Computed values

- BaSrZr2O6 [No. 121], Nb(Zr), 1 in every 8 substituted: r²SCAN+D3(BJ)-ATM substitution energy 2.99 eV
- Sn2Si3C4Ge [Cm], B substituting for C (site 4 of 4), 1 in 12: MACE-MPA-0 (machine-learned potential) substitution energy -0.43 eV
- Sc3AlN4 [No. 139], Pb(Al), 1 in every 4 substituted: DFT (PBEsol) substitution energy 5.16 eV
- PdNiSi [P31m], Sb substituting for Si (next to 6 Ni and 3 Pd), 1 in 9: rev-vdW-DF2 (remark: doubtful: it includes the strain energy of another functional's geometry) substitution energy 2.40 eV